Calculated properties

We ran r²SCAN+U+rVV10 on AgV₂Br₆ in P-31m and found that its CIELAB lightness is 45, its CIE a* is -2, its b* value is -4 and its C* is 4.
We ran r2SCAN on CaGa3 in P63/mmc and found that its distance between nearest gallium atoms is 2.74 angstrom and its NN Ca–Ga separation is 3.10 angstrom.
When W₂AlSi in P4mm is calculated with r2SCAN, the imaginary part of the dielectric constant due to interband transitions at 0.5 eV is 7.0, the imaginary part of the dielectric constant due to interband transitions at 0.75 eV is 9.2, the imaginary part of the dielectric constant due to interband transitions at 1 eV is 15, the imaginary part of the dielectric constant due to interband transitions at 1.25 eV is 17, the imaginary part of the dielectric constant due to interband transitions at 1.5 eV is 15 and the imaginary part of the dielectric constant due to interband transitions at 2 eV is 21.
We ran r²SCAN+U on CaMoO₃ in P-1 and found that its formation energy relative to the convex hull is 0.0 meV atom⁻¹ and its ρ is 5.08 g cm⁻³. Experiment gives CaMoO3 (perovskite type, Pnma) a density of 5.171 g/cm³ (X-ray cell volume).
When Hf₆AuAl₂ in P-62m is calculated with r2SCAN, the bulk resistivity times mean free path along the axis where the product is largest is 54.4 ×10⁻¹⁶ Ω m².
When Sc₃Cu₄Sn₂ in P-62m is calculated with r2SCAN (remark: metallic, and in good metals electrons carry most of the heat), the B/G ratio is 1.99, the longitudinal sound velocity is 5.01 km s⁻¹, the transverse speed of sound is 2.75 km s⁻¹, the Debye velocity is 3.06 km s⁻¹, the TD is 349 K and the minimum phonon thermal conductivity is 0.86 W/m-K.
We ran r2SCAN on TiPd₄Pt in C2/m and found that its calculated energy gap including spin-orbit interaction is 0.00 eV.
When Sc₃Pt₂Ga₃ in P-62m is calculated with r2SCAN, the energy width ΔE of the hyperbolic window is 0.00 eV and the avg. Im ε_inter for λ from 800 to 2500 nm is 45.